We ran r²SCAN on ordered MgLaAgSi1.5Ge0.5 (C2) and found that its average distance d_avg from Si to the 5 nearest atoms is 2.604 Å and its average distance d_avg from Ge to the 5 nearest atoms is 2.657 Å.